DFT results

| Crystal | Symmetry | Case | Theory | Remark | Result |
|---|---|---|---|---|---|
| amorphous In-Zn oxide (In:Zn = 1:1) | - | Zn atom (neighbours O at 1.98, 1.99 and 2.08 Å; H at 1.62 Å; nearest metal Zn at 2.73 Å; 1.62 Å from the defect) at an O vacancy holding two H (charge 0; as two H on metals; the missing O was bonded to 2 In and 2 Zn; nearest metals Zn at 2.0 Å, In at 2.1 Å, Zn at 2.5 Å, In at 2.7 Å and In at 3.4 Å) | LAK ΔSCF on r2SCAN geometries | not checked against measurements; a learned potential made the glass; the structure isn't a minimum in HSE06 | Zn 2p core-level shift (CLS) from the mean Zn binding energy in the pristine film 0.16 eV |
| bixbyite In$_2$O$_3$ | Ia-3, no. 206 | Zr$_\text{In}$-Zn$_\text{In}$, charge 0, on the In site with 6 O at 2.18 Å and the In site with 6 O at 2.13 to 2.23 Å, atom: Zn with 6 O at 2.10 to 2.33 Å, part of the defect | r2SCAN ΔSCF | such values missed their lab check, which had only other elements | Zn 2p binding energy minus that of zinc substituting for indium in charge state -1 0.51 eV; initial-state component of the Zn 2p XPS chemical shift, referenced to zinc substituting for indium in the -1 charge state 0.51 eV; final-state relaxation contribution to the Zn 2p BE shift (reference: Zn on the In sublattice at charge -1) 0.00 eV |